Simulation summary

With GGA-PBEsol, we obtain for KGeTe in Cmcm a mass per unit volume of 3.70 g cm⁻³ and a Fermi-level density of states of 0.37 per eV per atom. With r2SCAN+rVV10, we obtain for Ba2NBr in R-3m a mass per unit volume of 5.32 g cm⁻³, a formation energy ΔEcp relative to the most competing phases of -52 meV atom⁻¹ and a cohesive energy Ec of 4.18 eV/atom. Calculations on K2(BF4)F in C2/c (treated as non-magnetic) with r2SCAN+rVV10 yield a mass per unit volume of 2.26 g cm⁻³ and a cohesive energy Ec of 4.72 eV/atom. Calculations on HfZr in P-6m2 with r²SCAN yield a mass per unit volume of 9.96 g cm⁻³, a formation energy ΔEcp relative to the most competing phases of 10 meV atom⁻¹, a cohesive energy Ec of 6.04 eV/atom and a Fermi-level density of states of 0.66 per eV per atom.